A two-dimensional crystal of Cu₂SnCl₆ was studied in MS-B86bl, where its valence band maximum below the vacuum level equals 5.7 eV.
The (112̄0) face of zinc telluride (ZnTe) [P6₄22] (11.4 Å film) was studied in r2SCAN, where its valence band maximum below the vacuum level equals 5.0 eV. Experiment gives ZnTe (F-43m) an ionisation energy of 5.79 eV.
The (112̄0) face of Cd₂ZnS₂Te [P3m1] (10.4 Å film) was studied in r²SCAN+D3(BJ), where its valence band maximum below the vacuum level equals 5.4 eV.
The (100) face of IrBiS [Pca2₁] (9.2 Å film) was studied in r2SCAN, where its valence band maximum below the vacuum level equals 4.6 eV.